First-principles data

We ran HSE06 on Bi substituting for As in Sr2As in I4/mmm (1 in 10) (remark: doubtful: it includes the strain energy of another functional's geometry) and found that its substitution energy is 0.44 eV.

We ran RS-DDH on Cd3Se2Te in I-4m2 and found that its calculated max. energy gap near EF is 1.414 eV and its calculated HOMO-LUMO energy gap ΔEHL is 1.414 eV.